DFT results

According to HSE06+D3, Sn2ZnSb2 (No. 141) has a total magnetic moment per atom of 0.00 μ_B/atom.
At the r2SCAN meta-GGA level, PbPd9 (No. 123) (remark: the magnetic order is undecided) shows a total magnetic moment per atom of 0.19 μ_B/atom.
At the r2SCAN meta-GGA level, As16O41 (P1) shows a total magnetic moment per atom of 0.00 μ_B/atom.
At the r2SCAN meta-GGA level, Zn4IrC3 (No. 166) shows a total magnetic moment per atom of 0.00 μ_B/atom.